Na6S5O (P31m), neutral vacant S site (site 2 of 3), 36-atom supercell / DFT (PBE) / theoretical largest eigenvalue gap in the neighborhood of the Fermi level: 1.311 eV / theoretical gap between the highest occupied and lowest unoccupied levels: 1.311 eV
calcium cyanamide (CaCN2) (R-3m), neutral vacant C site, 52-atom supercell / DFT (PBE) / total magnetization of the cell: 2 μ_B / max. atomic spin moment ms: 0.743 μ_B